The (001) surface of β-Ag2Te in P21/c (15.5 Å film) was studied in RPBE (remark: doubtful: it includes the strain energy of another functional's geometry), where its surface energy per unit area equals 0.35 J m-2.
Within MACE-MPA-0 (machine-learned potential), tetragonal Ta₂Co(101) in I4/mcm, No. 140 (9.5 Å film) is found to have a surface energy per unit area of 2.56 J m-2.
Within PBE+rVV10L, the (100) surface of WMoN2 in Pnnm (7.3 Å film) (remark: doubtful: it includes the strain energy of another functional's geometry) is found to have a surface energy per unit area of 2.45 J m-2.
orthorhombic Pt₂GeSi(100) in Pmn2₁, No. 31 (7.2 Å film) was studied in PET-OMat-S (machine-learned potential), where its surface energy per unit area equals 1.18 J m-2.